DFT results

When the reaction Ru(tmm)(CO)3 → Ru(tmm)(CO)2* + CO (Ru(tmm)(CO)3 = tricarbonyl(trimethylenemethane)ruthenium) on amorphous Si2N2O substrate exposing 1.7 NH2, 3.4 OH and 3.4 NH sites per square nanometer (lateral cell area 1.18 nm², under 10 Pa of gas) is calculated with transition-state theory on HSE06-D3(BJ)//r²SCAN+rVV10 (remark: r2SCAN+rVV10 missed its lab check on sticking probabilities; its edge-sharing tetrahedra may be unusually reactive; one patch of a glass that a learned potential made; the slab has a lower form; with estimated vibrations), the Arrhenius activation energy of the reaction from the adsorbed state (250 °C) is 1.72 eV, the log10 of the rate constant of the reaction from the adsorbed state in s⁻¹ (250 °C) is -3.2, the log10 of the reverse rate constant in s⁻¹ (250 °C) is 7.9 and the log10 of the reaction probability per collision (250 °C) is -13.9. We ran transition-state theory on rev-vdW-DF2//r²SCAN+rVV10 on the reaction HfCl4 → HfCl3* + Cl* at a full inhibitor layer of butanoic acid (bound by nPrCOOH → C4H7O2* + ½ H2; 6.3 per nm²), less one molecule per cell, on clean Ru(0001) (lateral cell area 1.57 nm², under 10 Pa of gas) (remark: not checked against measurements; from a constrained structure, not a true saddle; the inhibitors move aside, over an unknown barrier; the top may be a constrained point on the way into the layer; with estimated vibrations) and found that its Arrhenius activation energy of the reaction from the adsorbed state (250 °C) is 0.96 eV, its log10 of the rate constant of the reaction from the adsorbed state in s⁻¹ (250 °C) is 2.8 and its log10 of the reaction probability per collision (250 °C) is -11.9.